DFT results

[CCSD(T)//ωB97X-D3(BJ)] WCl(OH)⁻ formation by electron attachment to gas-phase WCl2(OH) with loss of a neutral chlorine atom (remark: not checked against measurements): thermodynamic threshold (T = 0 K) = 2.93 eV
[HSE06 + transition-state theory with r2SCAN prefactors] V_O defect in amorphous In-Ga-Zn oxide, In/Ga/Zn = 2/3/1, realization no. 5 of the 174-atom cell (remark: a learned potential made the glass; not checked against measurements): lg(D / cm² s⁻¹) at 100 °C for q = +2 = -20.9, lg(D / cm² s⁻¹) at 200 °C for q = +2 = -16.9, lg(D / cm² s⁻¹) at 300 °C for q = +2 = -14.3, lg(D / cm² s⁻¹) at 400 °C for q = +2 = -12.5